Simulation summary

Formula, Symmetry, System, Functional, Remark, Result
PbZnSeTe, -, "sheet, two layers, parallel, Se over Zn", v2-sregTM, doubtful, ionization potential 5.43 eV
Ca3MgC, "Pm-3m, No. 221", -, HSE, -, highest zone-centre vibration of the computed cell 287.2 cm⁻¹; Poisson's ratio (Hill average) 0.303; longitudinal speed of sound in a polycrystal 5.708 km/s; transverse speed of sound in a polycrystal 3.033 km/s; elastic Debye temperature 333.3 K
TaCoNiAl, "R-3m, No. 166", "m/n superlattice, m = 2, n = 2", r²SCAN, -, longitudinal speed of sound in a polycrystal 5.450 km/s; transverse speed of sound in a polycrystal 2.711 km/s; elastic Debye temperature 384.2 K
Ti6NbMoCu4, "Pmmm, No. 47", "m/n superlattice, m = 1, n = 1", r²SCAN, -, formation energy -0.05 eV per atom
Co2Ir2Rh, P4/m, 1 + 1 superlattice, r²SCAN, -, net magnetic moment 0.98 μB per atom
ScRuGa, "Imma, No. 74", -, HISS, -, density of states within about 0.4 eV of the Fermi level 0.430 states/eV per atom
CoPdMnNi, "P3m1, No. 156", "m/n superlattice, m = 3, n = 3", GGA-PBEsol, doubtful, density 9.985 g/cm³; mean distance to the nearest neighbour 2.457 Å; lattice constant a 2.552 Å; lattice constant c 24.68 Å; mean distance from Ni to its 12 nearest neighbours 2.542 Å; mean distance from Mn to its 12 nearest neighbours 2.541 Å
TiVB2, "P21/c, No. 14", "m/n superlattice, m = 2, n = 2", MACE-MPA-0 (machine-learned potential), -, formation energy -0.83 eV per atom
zircon-type TiSiO4, -, -, r²SCAN, -, hole mass (harmonic mean over directions) 1.804 m_e
Ta4WRu3, "P4/mmm, No. 123", -, HISS+SOC, -, volume 15.8 Å³ per atom
Zr4SiGe, "P4/nbm, No. 125", "m/n superlattice, m = 1, n = 1", GGA-PBEsol, -, density of states within about 0.4 eV of the Fermi level 0.573 states/eV per atom; shear modulus (Hill average) 89.80 GPa; Young's modulus (Hill average) 219.4 GPa; Poisson's ratio (Hill average) 0.222; longitudinal speed of sound in a polycrystal 6.111 km/s; transverse speed of sound in a polycrystal 3.653 km/s
CrMnAs2, "Pmn21, No. 31", -, r²SCAN, -, net magnetic moment 1.04 μB per atom